First-principles data

## Sn2Ge2Se5S3, sheet, +2.4% biaxial strain in its plane
PBE results
remark: doubtful
electron affinity (EA): 5.5 eV